Within PBE, PdNi2(101) surface [I4/mmm] (12.9 Å thick film) is found to have a calculated energy band gap of 0.00 eV.
Within PBEsol, AlAs(110) surface (8.1 Å thick film) is found to have a conduction band minimum below the vacuum level of 4.34 eV. Experiment gives AlAs (zincblende, F-43m) an electron affinity of 3.5 eV (298 K).
Ge-IV(110) surface (H-passivated thin film, t = 10.0 Å) was studied in PBE, where its centre-to-centre vertical distance between the film's highest and lowest atoms other than hydrogen equals 9.589 Å and its closest contact distance among atoms other than hydrogen equals 2.435 Å.
Within optB86b-vdW, a (010) film of NaO2 (about 8 Å thick, with N for the outermost O) is found to have an electronic DOS in a window of about ±0.2 eV centered on the Fermi energy of 1.042 states/eV per atom.